Simulation summary

Within the Bethe-Salpeter equation (on r²SCAN's bands), ScGaCO in R3m is found to have a S_1 exciton binding energy (BSE) of 0.362 eV, a first bright exciton energy above S_1 of 0.000 meV, an E(first non-dark singlet) − E(S_1) of 0.000 meV, a total oscillator strength f_tot of the first bright exciton of 1.83 per nm³, a lowest bright exciton oscillator strength for optimally polarised light of 2.8 per nm³ and an exciton singlet–triplet splitting of 76.6 meV.

cesium calcium magnesium chloride (Cs₂CaMgCl₆) in Fm3̄m (gap: G0W0) was studied in the Bethe-Salpeter equation (on r²SCAN's bands), where its S_1 exciton binding energy (BSE) equals 1.289 eV, its first bright exciton energy above S_1 equals 357 meV, its E(first non-dark singlet) − E(S_1) equals 357 meV, its total oscillator strength f_tot of the first bright exciton equals 11.59 per nm³, its lowest bright exciton oscillator strength for optimally polarised light equals 11.6 per nm³ and its exciton singlet–triplet splitting equals 170.9 meV.

Within the Bethe-Salpeter equation (on r²SCAN's bands), BaV2O6 in P-31m (gap: HSE06) is found to have a S_1 exciton binding energy (BSE) of 0.561 eV, a first bright exciton energy above S_1 of 0.000 meV, a total oscillator strength f_tot of the first bright exciton of 0.50 per nm³, a lowest bright exciton oscillator strength for optimally polarised light of 0.7 per nm³ and an exciton singlet–triplet splitting of 42.9 meV.

Within the Bethe-Salpeter equation (on r²SCAN's bands), Ge₆XeO₁₂ in I4̄3m (gap: HSE06) is found to have a S_1 exciton binding energy (BSE) of 0.956 eV, a first bright exciton energy above S_1 of 0.000 meV, a total oscillator strength f_tot of the first bright exciton of 0.22 per nm³, a lowest bright exciton oscillator strength for optimally polarised light of 0.2 per nm³ and an exciton singlet–triplet splitting of 429.0 meV.

lithium strontium oxide (Li₂SrO₂) in Pnma (gap: HSE06) was studied in the Bethe-Salpeter equation (on r²SCAN's bands), where its S_1 exciton binding energy (BSE) equals 0.653 eV, its first bright exciton energy above S_1 equals 299 meV, its E(first non-dark singlet) − E(S_1) equals 299 meV, its total oscillator strength f_tot of the first bright exciton equals 0.20 per nm³, its lowest bright exciton oscillator strength for optimally polarised light equals 0.6 per nm³ and its exciton singlet–triplet splitting equals 28.6 meV.

TlSbF₆ in R3̄ (gap: G0W0) was studied in the Bethe-Salpeter equation (on r²SCAN's bands), where its S_1 exciton binding energy (BSE) equals 1.462 eV, its first bright exciton energy above S_1 equals 0.000 meV, its E(first non-dark singlet) − E(S_1) equals 0.000 meV, its total oscillator strength f_tot of the first bright exciton equals 1.84 per nm³, its lowest bright exciton oscillator strength for optimally polarised light equals 5.5 per nm³ and its exciton singlet–triplet splitting equals 482.2 meV.